Simulation summary

Compound  System  Functional  Remark  Onset of the O K-edge absorption (where the cross-section reaches 0.25 Mb) [eV]  Centroid of the O K-edge absorption (over 528 to 548 eV) [eV]  Peak energy of the O K-edge absorption (1st of 5 peaks) [eV]  Peak energy of the O K-edge absorption (2nd of 5 peaks) [eV]  Peak energy of the O K-edge absorption (3rd of 5 peaks) [eV]  Peak energy of the O K-edge absorption (4th of 5 peaks) [eV]
amorphous InGaZnO<sub>4</sub> with a low mass density of 5.53 g cm⁻³  O atom (neighbours Ga at 1.81 Å (which has 4 O), Zn at 1.92 Å (4 O), In at 2.17 Å (4 O); 3.32 Å from the defect) at an O vacancy (charge 0; the missing O was bonded to 2 In and 1 Ga; nearest metals In at 1.5 Å, Ga at 1.7 Å, In at 2.5 Å, Zn at 3.2 Å and In at 3.5 Å), 1 eV broadening, energies calibrated against the measured ZnO peak  r2SCAN with half a core hole  such values missed their lab check; a learned potential made the glass  532.13  539.09  534.4  535.9  538.1  542.6